According to SevenNet-0 (machine-learned potential), ordered Ge0.125Si0.875 (I-42m) (biaxial ε∥ = -1.5%, (001) plane) has an energy relative to the unstrained structure of 4.304 meV per atom and a half-trace of the in-plane stress tensor (compression negative) of -2.202 GPa.

According to DFT (r2SCAN), ordered SnSe1.25S0.75 (Cm) (biaxial ε∥ = +2%, (010) plane) has an energy relative to the unstrained structure of 5.098 meV per atom and a half-trace of the in-plane stress tensor (compression negative) of 1.615 GPa.

At the SevenNet-l3i5 (machine-learned potential) level, ZrTaC2 (Pmm2) (-2.25% biaxial strain in the (001) plane, other dimensions held) shows an energy relative to the unstrained structure of 25.72 meV per atom and a half-trace of the in-plane stress tensor (compression negative) of -15.87 GPa.

At the DFT (PBEsol) level, Cd2ZnTe3 (Imm2) (+1.5% uniaxial strain along [001], other dimensions held) shows an energy relative to the unstrained structure of 1.297 meV per atom and an axial stress under uniaxial loading (tensile positive) of 0.863 GPa.

At the PET-OMat-S (machine-learned potential) level, Pt2CoMn (Pmmm) (under uniaxial strain of -1.2% in the [100] direction) shows an energy relative to the unstrained structure of 2.681 meV per atom and an axial stress under uniaxial loading (tensile positive) of -5.757 GPa.

At the DFT (PBEsol) level, orthorhombic perovskite ZrSrO3 (Pnma) (biaxial ε∥ = +0.75%, (001) plane) shows an energy relative to the unstrained structure of 1.254 meV per atom and a half-trace of the in-plane stress tensor (compression negative) of 2.015 GPa.

At the Stillinger-Weber (force field) level, Zn3SSe2 (I-4m2) (-3% uniaxial strain along [001]) shows an energy relative to the unstrained structure of 4.223 meV per atom and an axial stress under uniaxial loading (tensile positive) of -2.028 GPa.

At the MACE-MPA-0+D3(BJ) (machine-learned potential) level, ordered Mg0.25Cd0.25Zn0.5O (R3m) (biaxial ε∥ = +0.75%, (11-20) plane) shows an energy relative to the unstrained structure of 0.866 meV per atom and a half-trace of the in-plane stress tensor (compression negative) of 1.417 GPa.

At the PET-OMAD-S (machine-learned potential) level, Ti3CN2 (Immm) (biaxial ε∥ = -2.4%, (001) plane) shows an energy relative to the unstrained structure of 20.54 meV per atom and a half-trace of the in-plane stress tensor (compression negative) of -15.01 GPa.

At the MACE-MPA-0 (machine-learned potential) level, HfZrTi2O8 (C222) (+1.2% uniaxial strain along [001]) shows an energy relative to the unstrained structure of 0.878 meV per atom and an axial stress under uniaxial loading (tensile positive) of 1.769 GPa.

According to DFT (PBEsol), MoGeSi (I4mm) (biaxial ε∥ = +2%, (001) plane) has an energy relative to the unstrained structure of 14.55 meV per atom and a half-trace of the in-plane stress tensor (compression negative) of 7.958 GPa.

At the rev-vdW-DF2 level, MoSnS4 (P-6m2) (biaxial ε∥ = -1.2%, (0001) plane) shows an energy relative to the unstrained structure of 4.476 meV per atom and a half-trace of the in-plane stress tensor (compression negative) of -2.893 GPa.